Computed values

1. SiO2(101) (α-cristobalite, 4.9 Si–CH3 nm⁻²), O atom (in C5H8O2; bonded to H and C; donating an H bond to O) of reacted acetylacetone (enol) (turned into C6H11O2 (with CH3 from the slab, on Si)), surface concentration Γ = 0.61 nm⁻²: HSE06 ΔSCF on r²SCAN+rVV10 geometries (remark: its lab check passed, but had no case like this; other products may be lower) E_B(O 1s) (adsorbate-free surface E_vac = 0, calibrated to one experimental line) 537.71 eV, O 1s binding energy shift relative to the substrate peak 0.96 eV
2. α-Al2O3 (0001) (hydroxylated, bridging OH: 15.3 nm⁻²), O atom (bonded to H and C) of intact adsorbed CF3COOH, surface concentration Γ = 0.73 nm⁻²: r²SCAN ΔSCF on r²SCAN+rVV10 geometries (remark: its lab check passed, but had no case like this; partly dissociated, with a bond stretched by over 18%) E_B(O 1s) (adsorbate-free surface E_vac = 0, calibrated to one experimental line) 537.16 eV, O 1s binding energy shift relative to the substrate peak 2.92 eV, ΔBE_initial(O 1s) vs. substrate peak 2.22 eV, final-state (screening) contribution to the O 1s binding energy shift from the substrate line 0.70 eV
3. surface-fluorinated (-111)-oriented monoclinic HfO2 (fluorine areal density 18.3 nm⁻²), O atom (bonded to Ru, and to Hf of the surface) of intact adsorbed RuO4, surface concentration Γ = 0.76 nm⁻²: HSE06 ΔSCF on r²SCAN+rVV10 geometries (remark: its lab check passed, but had no case like this; the surface is metastable, as it has a lower form; a bond of the surface opens; less sure, as electrons probably drifted into a level that the hole pulls down) E_B(O 1s) (adsorbate-free surface E_vac = 0, calibrated to one experimental line) 539.15 eV, O 1s binding energy shift relative to the substrate peak 1.20 eV